DFT results

| Crystal | System | Functional | Remark | Energy of the reaction-path end point relative to the neutral dangling bond and H2O at infinite separation [eV] |
|---|---|---|---|---|
| near-interface Si dangling bond with three Si back-bonds at SiO2/Si(001) in model 3 | 0.8 Å into the Si from interface 2, total charge 0, reaction: Si• + H2O → Si-OH + H | HSE06 | one path at one site in one model; the bonds that change differ from those named; the released atom ends up bonded, not free; the products have a lower arrangement; not checked against measurements | 0.14 |